DFT results

rev-vdW-DF2 gives breakdown of Al(CH3)Cl2 already adsorbed on Al/Ru-terminated RuAl(110) into AlCl2* and CH3* a d_TS(Al-C), breaking bond of 2.34 Å, an imaginary frequency of the transition state (magnitude, rigid slab) of 145 1/cm, a net atomic Bader charges summed over the adsorbate in the transition state of 0.09 e and a ZPVE correction to the forward barrier height of -0.03 eV.

HSE06 on r2SCAN geometries predicts that heavily Br-doped In2O3 (Ia-3) with 2.08% substitution on the O sublattice (9.5×10²⁰ cm⁻³) (neutral dopants on a regular lattice, r2SCAN cell of the dopant-free crystal, SOC off) (remark: this method missed its lab check) has a theoretical band-gap change ΔE_g for jellium electron doping of the pure host to the same carrier concentration of -0.108 eV, a blue shift of the absorption edge of the undoped host at the same electron concentration in jellium of 1.134 eV, an optical effective mass of the undoped host with the same number of electrons added in a jellium background of 0.368 m_e and an unscreened plasma energy E_p of the undoped host with an equal conduction-electron density on a uniform positive background of 1.89 eV.

ωB97M-V//r2SCAN+rVV10 gives CoCp(CO)2 adsorbed on hydroxylated bixbyite In2O3(111), with 3.4 bridging OH per nm² (molecularly adsorbed at 0.56 per nm²) (remark: not checked against measurements; a bond of the surface opens) a ΔE_ads (negative means binding) of -0.98 eV.

HSE06 on r2SCAN geometries predicts that InAlP2 (P-4m2) with Mg on 6.25% of the In sites (6.8×10²⁰ cm⁻³) (ordered alloy, periodic array of neutral dopants, at the undoped r2SCAN lattice, no spin-orbit coupling) (remark: not checked against measurements) has an energy of the conduction-band valley at fractional position 0.21 along the Γ→Z line relative to the conduction-band minimum, undoped host of 0.135 eV, a shift on doping of the conduction valley located 0.21 of the way from Γ to Z relative to the conduction band minimum of -0.003 eV, an energy of the conduction valley at R relative to the band edge in the undoped host of 0.323 eV and a shift on doping of the R conduction valley relative to the conduction band minimum of 0.028 eV.

r2SCAN meta-GGA predicts that Be on Ga's site at the As core of the perfect 60° dislocation in AsGa (F-43m) (Burgers vector 1/2⟨110⟩, line along ⟨110⟩, glide plane (111), core structure: glide set, with a 5/7 ring and a single period, one defect per 16.0 Å of line) has a shortest bond length of Be at the dislocation core in the -1 charge state of 2.19 Å, a Loewdin partial charge of the beryllium atom at the dislocation core, for overall defect charge -1 of 1.38 e, a lowest-energy site to core center distance (q = -1) of 3.5 Å and a percentage excess in Voronoi volume, in the pristine core, at its preferred site in charge state -1 of -5.0 %.

PBEsol on r2SCAN geometries gives substitutional Ge on the Ta site in amorphous Ta39Al14N47 (site-averaged) (remark: not checked against measurements; a learned potential made the glass; sites were chosen for an easy hop of the host's atom) a binding energy of the solute–V_Ta pair at neighbouring sites (positive = bound) of -0.54 eV, a vacancy exchange barrier with a neighboring Ta vacancy of 0.40 eV and an excess activation energy of vacancy-mediated hopping over Ta's own (hop barrier difference less vacancy binding) of -0.42 eV.

dielectric-dependent r2SCAN hybrid on r2SCAN geometries predicts that Mo on Si's site at the C core of the basal 90° Shockley partial in CSi (P63mc) (4H polytype, Burgers vector 1/3⟨1-100⟩, line along ⟨11-20⟩, glide plane (0001), core structure: glide set, with the single-period reconstruction, one defect per 12.3 Å of line) (remark: the same calculation in r2SCAN missed its lab check in Si; the clean core has a lower form, which was corrected for) has a segregation energy to the dislocation for charge state 0, sign chosen so that positive means attraction of 1.89 eV.

r2SCAN on HSE06 geometries gives a defect pair of a boron antisite on the nitrogen site and beryllium incorporated on the boron sublattice in hexagonal BN (at the measured lattice, charge 0, spin 1/2, about Cs symmetry, nucleus: B with 2 B at 1.59 Å, part of the defect and with the most spin) a boron-11 quadrupole coupling constant (QCC) of -6.05 MHz and an atomic spin population (Voronoi partitioning) of 0.546 electrons.